First-principles data

crystal	symmetry	system	functional	remark	defect formation energy [eV]
BaAu2AgGa	I-4m2, tetragonal	V_Ga× center, relative to the pure elements, supercell of 25 atoms	DFT (r2SCAN)	-	0.77
lutetium(III) telluride	R-3, rhombohedral	V_Te× center, supercell of 30 atoms, under tellurium-rich conditions	hybrid DFT (HSE06)	doubtful: it includes the strain energy of another functional's geometry	4.15
LaYCo2	Amm2, orthorhombic	Co_i× center, relative to the pure elements, supercell of 28 atoms	hybrid DFT (HSE06)	doubtful: it includes the strain energy of another functional's geometry	-4.92
NbW3S6Te2	Cm, monoclinic	V_S× center (site 3 of 6), relative to the pure elements, supercell of 24 atoms	DFT (LDA)	doubtful: it includes the strain energy of another functional's geometry	3.60
In2Al2PAs3	Amm2, orthorhombic	Al_P× center, relative to the pure elements, supercell of 32 atoms	mBEEF	doubtful: it includes the strain energy of another functional's geometry	3.12
FeCo2Pt	P4mm, tetragonal	C_i× center, relative to the pure elements, supercell of 32 atoms	SevenNet-l3i5 (machine-learned potential)	-	2.20
Ca3Mg3In8	C2/m, monoclinic	V_Ca× center (17-fold site), relative to the pure elements, supercell of 28 atoms	hybrid DFT (HSE06)	doubtful: it includes the strain energy of another functional's geometry	1.88
BeCdZn2S4	Cm	neutral S vacancy (site 5 of 8), 32-atom cell, from the pure elements	DFT-PBEsol	-	2.52
MgCdZnO3	P-4m2, tetragonal	V_O× center (next to 2 Cd and 2 Zn), relative to the pure elements, supercell of 48 atoms	vdW-DF-C09	doubtful: it includes the strain energy of another functional's geometry	3.36
Au5Ag	Amm2, orthorhombic	V_Au× center (site 3 of 5), supercell of 36 atoms, under silver-rich conditions	SevenNet-0 (machine-learned potential)	-	0.41
In5SnSb3Te	P1, triclinic	V_In× center (site 3 of 5), relative to the pure elements, supercell of 30 atoms	optPBE-vdW	doubtful: it includes the strain energy of another functional's geometry	1.00
MgSn3Zn2O6	Cm	neutral Mg-on-Zn antisite (site 1 of 2), 24-atom cell, from the pure elements	r2SCAN+D3(BJ)	-	-2.33
Ag6Zn6Sn	C2/m, monoclinic	V_Ag× center (site 3 of 3), relative to the pure elements, supercell of 26 atoms	DFT (LDA)	doubtful: it includes the strain energy of another functional's geometry	1.06
Ga3PAs2	C2221	neutral P-on-As antisite (site 2 of 2), 24-atom cell, from the pure elements	MACE-MPA-0+D3(BJ) (machine-learned potential)	-	-0.08
AuAg14Bi	Amm2, orthorhombic	V_Ag× center (site 5 of 7), relative to the pure elements, supercell of 32 atoms	DFT (r2SCAN)	-	0.90
Ag6Al	R-3, rhombohedral	V_Ag× center, supercell of 28 atoms, under aluminum-rich conditions	rVV10	doubtful: it includes the strain energy of another functional's geometry	0.49
RbNa2Au3Bi2	R-3m	neutral Na vacancy, 32-atom cell, from the pure elements	DFT-PBEsol	doubtful	1.15
Ba3YNb2O9	P-3m1	neutral Nb vacancy, 30-atom cell, from the pure elements	MACE-MPA-0 (machine-learned potential)	-	10.47
K2ZnO2	Ibam, orthorhombic	Li_i× center, relative to the pure elements, supercell of 30 atoms	DFT (r2SCAN)	-	1.54
Y3RuAl3Sn2	P31m, trigonal	Ru_Al× center, relative to the pure elements, supercell of 27 atoms	DFT-PBEsol	-	1.37
CaYZn4	Immm, orthorhombic	V_Y× center, relative to the pure elements, supercell of 24 atoms	MACE-MPA-0 (machine-learned potential)	-	2.57
CrPtPd6	P4/mmm	neutral Pd vacancy (site 2 of 2), 32-atom cell, from the pure elements	SevenNet-l3i5 (machine-learned potential)	-	1.17
potassium tetrafluoromanganate(III)	P21/c, monoclinic	K_i× center, relative to the pure elements, supercell of 24 atoms	DFT-PBEsol	-	-0.24
TiTaC	R3m	neutral Ti-on-Ta antisite (site 1 of 2), 24-atom cell, from the pure elements	DFT-PBEsol	-	-0.30